Within N12, Pb$_5$SnTe$_6$ (space group C2/m, no. 12) (+2.25% biaxial strain in the (100) plane) is found to have an energy difference ΔE with respect to the unstrained lattice of 5.842 meV/atom and an avg. in-plane stress (+ = tension) of 1.257 GPa.
TaNbCo$_2$Si$_2$ (space group P$\bar{4}$m2, no. 115) (+0.75% biaxial strain in the (001) plane) was studied in PBEsol, where its energy difference ΔE with respect to the unstrained lattice equals 1.984 meV/atom and its avg. in-plane stress (+ = tension) equals 2.934 GPa.